Computed values

When hexagonal Hf2Ta2Al3 (0001) [P6/mmm, hexagonal] (terminated by Ta over 2 Hf and, on the other side, terminated by 3 Al over Ta) is calculated with r2SCAN, the mean surface energy is 2.30 J/m² and the mean tensile surface stress averaged over directions is 2.5 N/m.

We ran r2SCAN+rVV10 on NiAs-type magnesium telluride (10-12) [P6_3/mmc, hexagonal] (terminated by Te over 2 Mg, from the bulk band edges) and found that its electron affinity is 3.76 eV.